Simulation summary

At the HSE06 level, the (110) surface plane of monoclinic LaRhGe in C2/m (8.2 Å thick) (remark: doubtful: it includes the strain energy of another functional's geometry) shows a γ_surf of 1.43 J/m2.
According to LDA, the (100) surface of Sr6InAl in I4/mmm (5.7 Å film) has a theoretical band gap Eg of 0.00 eV.
At the HSE06 level, the (111) surface plane of cubic Ti₆Ga₂O in Fm-3m (18.5 Å thick) (remark: doubtful) shows a work function of 4.30 eV.
At the PBEsol level, Mn substituting for Ru in OsRuP4 in P2/m (1 in 8) (remark: doubtful) shows a theoretical maximum gap around the Fermi energy of 0.223 eV.
At the optB86b-vdW level, monoclinic InGeTe₃ in P2₁/m shows a theoretical band gap Eg of 0.00 eV.
At the HSE06 level, iodine-site chlorine (2-fold site) in tetragonal Cs₂CaI₄ in I4/mmm (1/20 substitution) shows a theoretical maximum gap around the Fermi energy of 4.844 eV and a theoretical energy of the lowest unoccupied state relative to the highest occupied state of 4.844 eV.
According to HSE06, the (001) surface of CV2 in Pbcn (12.5 Å film) has a theoretical band gap Eg of 0.00 eV. In experiments on bulk VC0.5 (alloy, orthorhombic, Pbcn), the band gap is 0 eV (a metal, no gap).
At the r2SCAN level, the (100) surface plane of tetragonal CaAuAl in P4/nmm (19.3 Å thick) shows a work function of 3.59 eV.